Calculated properties

## intermetallic PdPt₃Au₂Zn₂ (#107)
SG4 results
remark: doubtful: it includes the strain energy of another functional's geometry
E_mix (ref. Pd₂AuZn and Pt₂AuZn, both P4/mmm): -0.337 meV atom⁻¹

## Ni2Si (Pmmn)
AM05 results
average DOS within approximately ±0.4 eV of the Fermi level: 0.449 states/eV per atom

## intermetallic Mg₅Sc₃ (#139), Mg(Sc)⁰ (8-fold site), supercell size: 32 atoms
DFT-PBEsol results
average DOS within approximately ±0.4 eV of the Fermi level: 0.894 states/eV per atom

## mercury zinc selenide HgZn₃Se₄ (#156)
optB88-vdW results
calculated minimum direct energy gap: 0.293 eV

## titanium vanadium oxide TiV₃O₈ (#71)
DFT-r2SCAN results
Ti–neighbour distance averaged over the 6 closest atoms: 1.955 Å

## Ta₁₀Ge₅Si (#97)
DFT-r2SCAN results
average DOS within approximately ±0.4 eV of the Fermi level: 0.369 states/eV per atom

## SrRu₂SiP(100) (#107), thickness t = 4.1 Å
HSEsol results
average DOS within approximately ±0.2 eV of the Fermi level: 0.434 states/eV per atom

## Fr₃OI (#194)
DFT-HSE06 results
remark: doubtful
directionally averaged hole effective mass (harmonic mean): 4.436 m0

## intermetallic AuZn₅(001) (#11), thickness t = 11.3 Å
DFT-HSE06 results
remark: doubtful: it includes the strain energy of another functional's geometry
surface formation energy: 0.84 J m⁻²

## intermetallic MnCoPtGa, (110)-oriented film, around 8 angstroms thick, outermost cobalt swapped out for nickel
DFT-PBEsol results
E_vac − E_F: 4.80 eV

## ScPtPdIn (F-43m)
TM results
remark: doubtful: it includes the strain energy of another functional's geometry
heat of formation: -0.90 eV atom⁻¹

## CaMg11Pd (P-1), neutral He interstitial, 26-atom cell, from the pure elements
LAK results
remark: doubtful: it includes the strain energy of another functional's geometry
defect formation energy: 1.37 eV

## Al₂AsSb (#12), Si(Sb), substitution level 1/18
DFT-PBEsol results
average DOS within approximately ±0.4 eV of the Fermi level: 0.376 states/eV per atom

## intermetallic MnFe₂Co₂(001) (#69), thickness t = 9.9 Å
DFT-PBEsol results
E_vac − E_F: 4.99 eV

## In₅AlPSb₅ (#1), V(Sb)⁰ (site 2 of 5), supercell size: 36 atoms
DFT-PBEsol results
average outward displacement of the defect's nearest neighbors: -0.542 Å
largest displacement of a host atom: 1.767 Å

## Ga₅AlN₄As₂ (#8)
DFT-PBEsol results
calculated HOMO-LUMO gap: 0.000 eV

## intermetallic CoPd₂Al₃ (#123), Fe(Co), substitution level 1/4
DFT-HSE06 results
remark: doubtful: the cell isn't fully relaxed
ΔE_sub: 1.13 eV

## WV2O6 (P42/mnm), Ta substituting for W, 1 in 4
DFT-r2SCAN results
average DOS within approximately ±0.4 eV of the Fermi level: 0.295 states/eV per atom
spin polarisation near the Fermi level: 98.88 %
cell spin magnetic moment: 15 μ_B
max. atomic spin moment m_s: 1.569 μ_B

## In₃Ga₅Se₄S₄ (#156), As(Se) (site 2 of 4), substitution level 1/12
r2SCAN+D3(BJ) results
remark: doubtful
cell spin magnetic moment: 0.104 μ_B
max. atomic spin moment m_s: 0.035 μ_B

## HZO (HfZrO₄) (#88), Hᵢ⁰, 24-atom supercell, referenced to the pure elements
rev-vdW-DF2 results
remark: doubtful: it includes the strain energy of another functional's geometry
defect formation energy: 3.20 eV

## intermetallic TbTi₂Ga₄(101) (#139), thickness t = 8.4 Å
DFT-r2SCAN results
remark: doubtful: the cell isn't fully relaxed
surface formation energy: 1.24 J m⁻²

## cesium cadmium nickel fluoride Cs₂CdNiF₆ (#225), Zn(Cd), substitution level 1/4
HSE12s results
remark: not the ground state
calculated width of the largest electronic gap close to E_F: 6.438 eV
calculated HOMO-LUMO gap: 6.438 eV
cell spin magnetic moment: 8 μ_B
max. atomic spin moment m_s: 1.834 μ_B

## MgRh4Se8 (F-43m)
DFT-PBEsol results
frequency of the lowest Γ-point optical mode (negative values denote imaginary frequencies): 66.75 cm⁻¹

## silver titanium fluoride Ag₃TiF₇ (#160), Fᵢ⁰, supercell size: 33 atoms
DFT-HSE06 results
calculated width of the largest electronic gap close to E_F: 2.048 eV
cell spin magnetic moment: 1 μ_B
max. atomic spin moment m_s: 0.237 μ_B

## In2Ga2S3Se3 (Cm), neutral Ga interstitial, 30-atom cell, from the pure elements
r2SCAN+D3(BJ) results
defect formation energy: 0.00 eV

## yttrium zirconium antimonide Y₅ZrSb₆ (#12)
PET-MAD-S 1.6 (machine-learned potential) results
volume: 28.9 A^3/atom

## hematite (ferric oxide), (112̄0) facet, thickness t = 9.4 Å
AM05 results
magnetic moment: 1.25 Bohr magnetons per atom

## cubic barium zirconate (#221), Sc(Ba), substitution level 1/8
DFT-r2SCAN results
remark: doubtful
ΔE_sub: 2.45 eV

## intermetallic Ir₁₂Cu₁₂Al₂₃Ga (#35)
DFT-PBEsol results
average DOS within approximately ±0.4 eV of the Fermi level: 0.097 states/eV per atom

## iron nickel boride FeNiB (#51), V(Fe)⁰ (11-fold site), supercell size: 36 atoms
DFT-PBEsol results
average DOS within approximately ±0.4 eV of the Fermi level: 0.817 states/eV per atom
spin polarisation near the Fermi level: -41.32 %
cell spin magnetic moment: 23.11 μ_B
max. atomic spin moment m_s: 2.200 μ_B

## titanium selenide Ti₅Se₄ (#87)
DFT-r2SCAN results
lattice parameter a: 9.689 Å
c lattice constant: 3.496 Å
D_calc: 5.620 g/cc
avg. NN distance r_NN: 2.603 Å
Se–neighbour distance averaged over the 6 closest atoms: 2.619 Å

## tetragonal magnesium orthotitanate, Mn(Ti), substitution level 1/4
HSE12 results
calculated width of the largest electronic gap close to E_F: 4.608 eV
calculated HOMO-LUMO gap: 4.608 eV
cell spin magnetic moment: 3 μ_B
max. atomic spin moment m_s: 3.031 μ_B